Calculated properties

Ti3CrPd12 in P4/mmm, tetragonal / r2SCAN meta-GGA / volume: 14.8 Å³/atom
Mg2PdBi in Pmma, orthorhombic / r2SCAN meta-GGA / states at Fermi level with spin-orbit coupling: 0.38 per eV per atom